{"formula": "water-solvated [Fe(C₂H₃O₂)₃(H₂O)₃] complex", "case": "octahedral, sextet, ligand bound by 3 carboxyl O; ligand, in any protonation state: acetate", "xc": "ωB97M-V/SMD//B3LYP-D4 with no outer waters", "intrinsic atomic orbital charge on Fe [e]": 1.93, "mean intrinsic atomic orbital charge per acetate ligand [e]": -0.66, "mean intrinsic atomic orbital charge per water ligand [e]": 0.02, "intrinsic atomic orbital charge on the most positive H [e]": 0.431, "spin population on Fe": 4.35}